{"formula": "freestanding (110)-oriented tetragonal Hf0.5Zr0.5O2 (P42/nmc) thin film with a thickness of 6 cation layers", "case": "hkl relative to a 3.6 Å × 3.6 Å × 5.2 Å cell, alternating Hf and Zr cation planes, each surface covered with 2 H2O per 26 Å² cell", "xc": "r2SCAN on r2SCAN+rVV10 geometries", "remark": "the same calculation in r2SCAN+rVV10 missed its lab check; the bare film is only metastable; it may have no barrier to the lower form; only metastable", "energy change from the bare film (per H2O taken up, negative if favorable) [eV]": -1.793}